First-principles data

polar orthorhombic (Pca21) HfO2 with Y on 12.5% of the cation sites and compensating vacancies on 3.12% of the O sites, with the dopants filling adjacent cation planes in turn, normal to the polar phase's b axis, stress-free, Hf28Y4O62 cell, single domain, axis 1 the long one and 3 along the polarization as counted from fluorite
functional: DFT (LDA)
remark: not checked against measurements
stiffness coefficient C44: 82 GPa
stiffness coefficient C55: 71 GPa
stiffness coefficient C66: 109 GPa

HfO₂ (polar orthorhombic, No. 29) doped with Ba and Mo on 3.12% and 3.12% of the cation sites respectively, zero stress, single Hf₃₀BaMoO₆₄ SQS, single domain, axis 1 ∥ long axis, axis 3 ∥ P (fluorite reference)
functional: hybrid DFT (HSE06)
remark: not checked against measurements
stiffness coefficient C44: 88 GPa
stiffness coefficient C55: 59 GPa
stiffness coefficient C66: 114 GPa

Al,H-codoped polar orthorhombic ZrO₂ (Pca2₁) with Al on 6.25% of cation sites and H on 3.12% of anion sites, zero stress, single Zr₃₀Al₂O₆₂H₂ SQS, single domain, axis 1 ∥ long axis, axis 3 ∥ P (fluorite reference)
functional: hybrid DFT (HSE06)
remark: not checked against measurements
stiffness coefficient C44: 87 GPa
stiffness coefficient C55: 66 GPa
stiffness coefficient C66: 107 GPa

HfO₂ (polar orthorhombic, No. 29) doped with La and W on 6.25% and 3.12% of the cation sites respectively, zero stress, single Hf₂₉La₂WO₆₄ SQS, single domain, axis 1 ∥ long axis, axis 3 ∥ P (fluorite reference)
functional: DFT (LDA)
remark: not checked against measurements
stiffness coefficient C44: 91 GPa
stiffness coefficient C55: 90 GPa
stiffness coefficient C66: 129 GPa

Ca-doped polar orthorhombic ZrO₂ (Pca2₁) with Ca on 6.25% of cation sites and charge-compensating vacancies on 3.12% of O sites, single-domain (001) epitaxial film at 0% in-plane biaxial strain, single Zr₃₀Ca₂O₆₂ SQS, 1 ∥ long axis, 3 ∥ polarization defined relative to the fluorite phase
functional: r²SCAN+rVV10
remark: not checked against measurements; the polar phase is strongly distorted
stiffness coefficient C44: 71 GPa
stiffness coefficient C55: 63 GPa
stiffness coefficient C66: 83 GPa

polar orthorhombic (Pca21) Hf0.5Zr0.5O2 with Na on 6.25% of the cation sites and compensating vacancies on 4.69% of the O sites, stress-free, one quasi-random Hf15Zr15Na2O61 cell, single domain, axis 1 the long one and 3 along the polarization as counted from fluorite
functional: DFT-PBEsol
remark: not checked against measurements
stiffness coefficient C44: 62 GPa
stiffness coefficient C55: 62 GPa
stiffness coefficient C66: 81 GPa

Tb-doped polar orthorhombic ZrO₂ (Pca2₁) with Tb on 18.8% of cation sites and charge-compensating vacancies on 4.69% of O sites, zero stress, single Zr₂₆Tb₆O₆₁ SQS, single domain, axis 1 ∥ long axis, axis 3 ∥ P (fluorite reference)
functional: r²SCAN+rVV10
remark: not checked against measurements; the polar phase is strongly distorted; a more distorted form of the stress-free polar phase is lower
stiffness coefficient C44: 65 GPa
stiffness coefficient C55: 56 GPa
stiffness coefficient C66: 73 GPa

La–Sc co-doped polar o-phase ZrO₂ (Pca2_1) with La on 3.12% and Sc on 3.12% of cation sites, compensated by vacancies on 1.56% of O sites, zero stress, single Zr₃₀LaScO₆₃ SQS, single domain, axis 1 ∥ long axis, axis 3 ∥ P (fluorite reference)
functional: r²SCAN+rVV10
remark: not checked against measurements
stiffness coefficient C44: 84 GPa
stiffness coefficient C55: 82 GPa
stiffness coefficient C66: 113 GPa

Hf₀.₅Zr₀.₅O₂ (polar orthorhombic, No. 29) doped with Y and P on 6.25% and 6.25% of the cation sites respectively, zero stress, single Hf₁₄Zr₁₄Y₂P₂O₆₄ SQS, single domain, axis 1 ∥ long axis, axis 3 ∥ P (fluorite reference)
functional: hybrid DFT (HSE06)
remark: not checked against measurements
stiffness coefficient C44: 77 GPa
stiffness coefficient C55: 54 GPa
stiffness coefficient C66: 87 GPa

polar HfO₂ (Pca2_1, No. 29) with 12.5% overall cation-site La occupancy built up by successively filling adjacent cation layers parallel to the bc plane and 3.12% of the O positions left empty to compensate, no applied stress, Hf₂₈La₄O₆₂ model cell, single-domain crystal, axis convention: 1 the longest axis, 3 parallel to P on the fluorite-referenced branch
functional: DFT (LDA)
remark: not checked against measurements
stiffness coefficient C44: 74 GPa
stiffness coefficient C55: 74 GPa
stiffness coefficient C66: 99 GPa

HfO₂ (polar orthorhombic, No. 29) doped with Sr and Mo on 6.25% and 6.25% of the cation sites respectively, zero stress, single Hf₂₈Sr₂Mo₂O₆₄ SQS, single domain, axis 1 ∥ long axis, axis 3 ∥ P (fluorite reference)
functional: r²SCAN+rVV10
remark: not checked against measurements
stiffness coefficient C44: 86 GPa
stiffness coefficient C55: 80 GPa
stiffness coefficient C66: 118 GPa

polar orthorhombic (Pca21) Hf0.75Zr0.25O2 with Mg on 3.12% of the cation sites and compensating vacancies on 1.56% of the O sites, stress-free, one quasi-random Hf23Zr8MgO63 cell, single domain, axis 1 the long one and 3 along the polarization as counted from fluorite
functional: DFT-PBEsol
remark: not checked against measurements
stiffness coefficient C44: 83 GPa
stiffness coefficient C55: 82 GPa
stiffness coefficient C66: 119 GPa

HfO₂ (polar orthorhombic, No. 29) doped with Y and P on 3.12% and 3.12% of the cation sites respectively, zero stress, single Hf₃₀YPO₆₄ SQS, single domain, axis 1 ∥ long axis, axis 3 ∥ P (fluorite reference)
functional: DFT (r2SCAN)
remark: not checked against measurements
stiffness coefficient C44: 89 GPa
stiffness coefficient C55: 77 GPa
stiffness coefficient C66: 118 GPa

Ce-doped Pca21 ZrO₂, 12.5% of cation sites, with (100)-layered dopants occupying adjacent cation planes in sequence, no applied stress, Zr₂₈Ce₄O₆₄ model cell, single-domain crystal, axis convention: 1 the longest axis, 3 parallel to P on the fluorite-referenced branch
functional: DFT-PBEsol
remark: not checked against measurements
stiffness coefficient C44: 78 GPa
stiffness coefficient C55: 76 GPa
stiffness coefficient C66: 108 GPa

Pr-doped polar orthorhombic HfO₂ (Pca2₁) with Pr on 18.8% of cation sites and charge-compensating vacancies on 4.69% of O sites, zero stress, single Hf₂₆Pr₆O₆₁ SQS, single domain, axis 1 ∥ long axis, axis 3 ∥ P (fluorite reference)
functional: hybrid DFT (HSE06)
remark: not checked against measurements; the polar phase is strongly distorted
stiffness coefficient C44: 77 GPa
stiffness coefficient C55: 67 GPa
stiffness coefficient C66: 87 GPa

Ba-doped polar orthorhombic Hf₀.₇₅Zr₀.₂₅O₂ (Pca2₁) with Ba on 6.25% of cation sites and charge-compensating vacancies on 3.12% of O sites, zero stress, single Hf₂₃Zr₇Ba₂O₆₂ SQS, single domain, axis 1 ∥ long axis, axis 3 ∥ P (fluorite reference)
functional: DFT-PBEsol
remark: not checked against measurements
stiffness coefficient C44: 83 GPa
stiffness coefficient C55: 76 GPa
stiffness coefficient C66: 102 GPa